## Hg1 S2 Se3 Zn4 (R3m)
r2SCAN+rVV10 results
harmonic average of the effective mass of holes over crystal directions: 0.338 mₑ